At the DFT (r2SCAN) level, Sc4InSnN [Cmcm] shows an electric field gradient Vzz at N of 2.12 ×10²¹ V/m², an asymmetry parameter η of the N EFG tensor of 0.01, a modulus of the nitrogen nuclear quadrupole coupling e²Qq/h of 1.05 MHz and a highest pure quadrupole resonance frequency of nitrogen of 0.786 MHz.
According to DFT (r2SCAN), Y2Co3Si [R-3m] has an electric field gradient Vzz at Y of 1.19 ×10²¹ V/m², an asymmetry parameter η of the Y EFG tensor of 0.00, an electric field gradient Vzz at Co of 3.20 ×10²¹ V/m², an asymmetry parameter η of the Co EFG tensor of 0.52, a modulus of the cobalt nuclear quadrupole coupling e²Qq/h of 32.5 MHz and a highest pure quadrupole resonance frequency of cobalt of 6.77 MHz.
At the r²SCAN+rVV10 level, LiGa(NH2)4 [P21/c] shows an electric field gradient Vzz at Li of -0.041 ×10²¹ V/m², an asymmetry parameter η of the Li EFG tensor of 0.68, a modulus of the lithium nuclear quadrupole coupling e²Qq/h of 0.039 MHz, a highest pure quadrupole resonance frequency of lithium of 0.021 MHz, an electric field gradient Vzz at Ga of 1.30 ×10²¹ V/m² and an asymmetry parameter η of the Ga EFG tensor of 0.49.
According to r²SCAN+U, BaGa3Cr9O19 [P63mc] has an electric field gradient Vzz at Ba of -4.94 ×10²¹ V/m², an asymmetry parameter η of the Ba EFG tensor of 0.03, a modulus of the barium nuclear quadrupole coupling e²Qq/h of 28.2 MHz and a highest pure quadrupole resonance frequency of barium of 14.1 MHz.
At the DFT (r2SCAN) level, Yb3BiRu4O14 [R-3m] shows an electric field gradient Vzz at Bi of -15.7 ×10²¹ V/m², an asymmetry parameter η of the Bi EFG tensor of 0.31, a modulus of the bismuth nuclear quadrupole coupling e²Qq/h of 160 MHz and a highest pure quadrupole resonance frequency of bismuth of 26.5 MHz.
At the r²SCAN+U level, 1212-type TlBa2PrCu2O7 shows an electric field gradient Vzz at Tl of -57.2 ×10²¹ V/m², an asymmetry parameter η of the Tl EFG tensor of 0.00, an electric field gradient Vzz at Ba of -8.49 ×10²¹ V/m², an asymmetry parameter η of the Ba EFG tensor of 0.00, a modulus of the barium nuclear quadrupole coupling e²Qq/h of 48.4 MHz and a highest pure quadrupole resonance frequency of barium of 24.2 MHz.
At the r²SCAN+rVV10 level, Pb4SnPoS4 [R3m] shows an electric field gradient Vzz at Sn of -0.88 ×10²¹ V/m², an asymmetry parameter η of the Sn EFG tensor of 0.00, an electric field gradient Vzz at Po of 32.2 ×10²¹ V/m² and an asymmetry parameter η of the Po EFG tensor of 0.00.
At the DFT (r2SCAN) level, Ga4GeS4 [Pa-3] shows an electric field gradient Vzz at Ge of -1.43 ×10²¹ V/m², an asymmetry parameter η of the Ge EFG tensor of 0.00, a modulus of the germanium nuclear quadrupole coupling e²Qq/h of 6.76 MHz and a highest pure quadrupole resonance frequency of germanium of 1.13 MHz.
At the r²SCAN+rVV10 level, CdZrI6 [P-31m] shows an electric field gradient Vzz at I of -26.9 ×10²¹ V/m², an asymmetry parameter η of the I EFG tensor of 0.51, a modulus of the iodine nuclear quadrupole coupling e²Qq/h of 448 MHz and a highest pure quadrupole resonance frequency of iodine of 129 MHz.
At the r²SCAN+rVV10 level, Na3Ba2SrAs2P [Amm2] shows an electric field gradient Vzz at Ba of 10.6 ×10²¹ V/m², an asymmetry parameter η of the Ba EFG tensor of 0.07, a modulus of the barium nuclear quadrupole coupling e²Qq/h of 60.2 MHz, a highest pure quadrupole resonance frequency of barium of 30.1 MHz, an electric field gradient Vzz at Sr of 5.04 ×10²¹ V/m² and an asymmetry parameter η of the Sr EFG tensor of 0.05.
At the DFT (r2SCAN) level, ScTiCu4ZnAl [P4/mmm] shows an electric field gradient Vzz at Sc of -0.12 ×10²¹ V/m², an asymmetry parameter η of the Sc EFG tensor of 0.00, a modulus of the scandium nuclear quadrupole coupling e²Qq/h of 0.639 MHz, a highest pure quadrupole resonance frequency of scandium of 0.137 MHz, an electric field gradient Vzz at Ti of 0.31 ×10²¹ V/m² and an asymmetry parameter η of the Ti EFG tensor of 0.00.
At the DFT (r2SCAN) level, Hf2Zr2C3 [C2/m] shows an electric field gradient Vzz at Hf of 18.5 ×10²¹ V/m², an asymmetry parameter η of the Hf EFG tensor of 0.06, a modulus of the hafnium nuclear quadrupole coupling e²Qq/h of 1510 MHz, a highest pure quadrupole resonance frequency of hafnium of 323 MHz, an electric field gradient Vzz at Zr of -8.17 ×10²¹ V/m² and an asymmetry parameter η of the Zr EFG tensor of 0.36.
At the DFT (r2SCAN) level, LiTl2SbO6 [R3] shows an electric field gradient Vzz at Li of 0.044 ×10²¹ V/m², an asymmetry parameter η of the Li EFG tensor of 0.00, a modulus of the lithium nuclear quadrupole coupling e²Qq/h of 0.043 MHz, a highest pure quadrupole resonance frequency of lithium of 0.021 MHz, an electric field gradient Vzz at Sb of 1.01 ×10²¹ V/m² and an asymmetry parameter η of the Sb EFG tensor of 0.00.
At the DFT (r2SCAN) level, YPd2GeSi [I4mm] shows an electric field gradient Vzz at Ge of 2.57 ×10²¹ V/m², an asymmetry parameter η of the Ge EFG tensor of 0.00, a modulus of the germanium nuclear quadrupole coupling e²Qq/h of 12.2 MHz, a highest pure quadrupole resonance frequency of germanium of 2.03 MHz, an electric field gradient Vzz at Si of 1.57 ×10²¹ V/m² and an asymmetry parameter η of the Si EFG tensor of 0.00.
At the r²SCAN+rVV10 level, Cs2SrMgI6 [Fm-3m] shows an electric field gradient Vzz at Cs of 0.00 ×10²¹ V/m², an electric field gradient Vzz at Sr of 0.00 ×10²¹ V/m², an electric field gradient Vzz at Mg of 0.00 ×10²¹ V/m², an electric field gradient Vzz at I of 18.6 ×10²¹ V/m², an asymmetry parameter η of the I EFG tensor of 0.00 and a modulus of the iodine nuclear quadrupole coupling e²Qq/h of 309 MHz.
According to r²SCAN+rVV10, RbTlCu2I4 [I222] has an electric field gradient Vzz at Cu of -6.57 ×10²¹ V/m², an asymmetry parameter η of the Cu EFG tensor of 0.07, a modulus of the copper nuclear quadrupole coupling e²Qq/h of 35.0 MHz, a highest pure quadrupole resonance frequency of copper of 17.5 MHz, an electric field gradient Vzz at I of 27.3 ×10²¹ V/m² and an asymmetry parameter η of the I EFG tensor of 0.54.
At the DFT (r2SCAN) level, NbRu6In5 [Cmmm] shows an electric field gradient Vzz at Nb of 0.79 ×10²¹ V/m², an asymmetry parameter η of the Nb EFG tensor of 0.23, a modulus of the niobium nuclear quadrupole coupling e²Qq/h of 6.13 MHz and a highest pure quadrupole resonance frequency of niobium of 1.02 MHz.
At the DFT (r2SCAN) level, ScPO4 [P63mc] shows an electric field gradient Vzz at Sc of 0.157 ×10²¹ V/m², an asymmetry parameter η of the Sc EFG tensor of 0.00, a modulus of the scandium nuclear quadrupole coupling e²Qq/h of 0.835 MHz, a highest pure quadrupole resonance frequency of scandium of 0.179 MHz and an electric field gradient Vzz at P of 0.00 ×10²¹ V/m².
According to DFT (r2SCAN), SrGa2(SeO3)4 [P-1] has an electric field gradient Vzz at Sr of 2.80 ×10²¹ V/m², an asymmetry parameter η of the Sr EFG tensor of 0.49, a modulus of the strontium nuclear quadrupole coupling e²Qq/h of 20.6 MHz and a highest pure quadrupole resonance frequency of strontium of 3.37 MHz.
According to r²SCAN+U, LiUO3 [R3c] has an electric field gradient Vzz at Li of 0.26 ×10²¹ V/m², an asymmetry parameter η of the Li EFG tensor of 0.00, a modulus of the lithium nuclear quadrupole coupling e²Qq/h of 0.252 MHz, a highest pure quadrupole resonance frequency of lithium of 0.126 MHz, an electric field gradient Vzz at O of 1.51 ×10²¹ V/m² and an asymmetry parameter η of the O EFG tensor of 0.47.
According to r²SCAN+rVV10, C13H8Br3CuN2O [Pc] has an electric field gradient Vzz at Cu of 12.8 ×10²¹ V/m², an asymmetry parameter η of the Cu EFG tensor of 0.36, a modulus of the copper nuclear quadrupole coupling e²Qq/h of 67.8 MHz, a highest pure quadrupole resonance frequency of copper of 34.6 MHz, an electric field gradient Vzz at O of 14.3 ×10²¹ V/m² and an asymmetry parameter η of the O EFG tensor of 0.34.
At the r²SCAN+rVV10 level, BiF3 [Cmcm] shows an electric field gradient Vzz at Bi of -11.6 ×10²¹ V/m², an asymmetry parameter η of the Bi EFG tensor of 0.38, a modulus of the bismuth nuclear quadrupole coupling e²Qq/h of 118 MHz and a highest pure quadrupole resonance frequency of bismuth of 19.5 MHz.
At the DFT (r2SCAN) level, Pd4AlSb [Pnma] shows an electric field gradient Vzz at Al of 0.88 ×10²¹ V/m², an asymmetry parameter η of the Al EFG tensor of 0.49, a modulus of the aluminum nuclear quadrupole coupling e²Qq/h of 3.10 MHz, a highest pure quadrupole resonance frequency of aluminum of 0.892 MHz, an electric field gradient Vzz at Sb of 12.0 ×10²¹ V/m² and an asymmetry parameter η of the Sb EFG tensor of 0.44.
According to DFT (r2SCAN), Sc2GeO5 [C2/c] has an electric field gradient Vzz at Ge of 2.69 ×10²¹ V/m², an asymmetry parameter η of the Ge EFG tensor of 0.87, a modulus of the germanium nuclear quadrupole coupling e²Qq/h of 12.7 MHz and a highest pure quadrupole resonance frequency of germanium of 1.99 MHz.
At the DFT (r2SCAN) level, Li2EuGeO2S2 [C2] shows an electric field gradient Vzz at O of 8.40 ×10²¹ V/m², an asymmetry parameter η of the O EFG tensor of 0.09, a modulus of the oxygen nuclear quadrupole coupling e²Qq/h of 5.20 MHz, a highest pure quadrupole resonance frequency of oxygen of 1.56 MHz, an electric field gradient Vzz at S of 13.1 ×10²¹ V/m² and an asymmetry parameter η of the S EFG tensor of 0.03.
At the DFT (r2SCAN) level, Ca2RhSbO6 [P21/c] shows an electric field gradient Vzz at Sb of -2.16 ×10²¹ V/m², an asymmetry parameter η of the Sb EFG tensor of 0.13, a modulus of the antimony nuclear quadrupole coupling e²Qq/h of 28.3 MHz and a highest pure quadrupole resonance frequency of antimony of 8.47 MHz.
According to DFT (r2SCAN), MgGaAl6 [Amm2] has an electric field gradient Vzz at Mg of 0.27 ×10²¹ V/m², an asymmetry parameter η of the Mg EFG tensor of 0.62, a modulus of the magnesium nuclear quadrupole coupling e²Qq/h of 1.31 MHz, a highest pure quadrupole resonance frequency of magnesium of 0.369 MHz, an electric field gradient Vzz at Ga of 0.64 ×10²¹ V/m² and an asymmetry parameter η of the Ga EFG tensor of 0.52.
According to DFT (r2SCAN), Pt4AlSi3 [Pm] has an electric field gradient Vzz at Al of -1.65 ×10²¹ V/m², an asymmetry parameter η of the Al EFG tensor of 0.82, a modulus of the aluminum nuclear quadrupole coupling e²Qq/h of 5.84 MHz and a highest pure quadrupole resonance frequency of aluminum of 1.59 MHz.
According to DFT (r2SCAN), Mn3Ga [P4mm] has an electric field gradient Vzz at Ga of 0.90 ×10²¹ V/m², an asymmetry parameter η of the Ga EFG tensor of 0.00, a modulus of the gallium nuclear quadrupole coupling e²Qq/h of 3.73 MHz and a highest pure quadrupole resonance frequency of gallium of 1.87 MHz.
At the DFT (r2SCAN) level, SrCaAg2 [P4/mmm] shows an electric field gradient Vzz at Sr of -1.89 ×10²¹ V/m², an asymmetry parameter η of the Sr EFG tensor of 0.00, a modulus of the strontium nuclear quadrupole coupling e²Qq/h of 13.9 MHz, a highest pure quadrupole resonance frequency of strontium of 2.32 MHz, an electric field gradient Vzz at Ca of 1.40 ×10²¹ V/m² and an asymmetry parameter η of the Ca EFG tensor of 0.00.
According to DFT (r2SCAN), YRh3Sn2 [P6mm] has an electric field gradient Vzz at Y of 15.2 ×10²¹ V/m², an asymmetry parameter η of the Y EFG tensor of 0.00, an electric field gradient Vzz at Rh of -5.13 ×10²¹ V/m², an asymmetry parameter η of the Rh EFG tensor of 0.05, an electric field gradient Vzz at Sn of -19.4 ×10²¹ V/m² and an asymmetry parameter η of the Sn EFG tensor of 0.00.
At the DFT (r2SCAN) level, K2AlF5·H2O [Cmcm] shows an electric field gradient Vzz at H of 3.73 ×10²¹ V/m², an asymmetry parameter η of the H EFG tensor of 0.11, a modulus of the hydrogen nuclear quadrupole coupling e²Qq/h of 0.258 MHz and a highest pure quadrupole resonance frequency of hydrogen of 0.200 MHz.